formula; system; theory; normal stress (at 0% strain) [GPa]; normal stress (at 3% strain) [GPa]; normal stress (at 6% strain) [GPa]; normal stress (at 9% strain) [GPa]; normal stress (at 10.5% strain) [GPa]
Si substituting for Mo at the Σ5 (310)[001] symmetric tilt grain boundary in bcc Mo; Si at one atom per 0.31 nm² of GB, loading along the GB normal at 0 K, no Poisson relaxation, 52-site bicrystal cell, narrowest dimension 5.2 Å, GB separation 13 Å, strain from clean bicrystal length L0, σ > 0 in tension; RPBE; 3.0; 11.9; 19.2; 24.6; 25.5